DFT results

r2SCAN+rVV10 gives the band of the antisymmetric C-H stretch of CH3 bonded to N (the higher in wavenumber of 2 such; one mode per cell) at the reacting site before the step O-H* + O-SiMe2(NMe2)* → (O)2SiMe2* + HNMe2 (earlier: SiMe2(NMe2)2 binds at O-H and loses NMe2 as HNMe2) on amorphous SiO2 with 4.1 OH per nm² (1.5 nm² cell) (remark: not checked against measurements; one small patch, and a learned potential made the glass) an integrated IR absorption intensity per cell, polarised along the surface normal of 1.4 km/mol.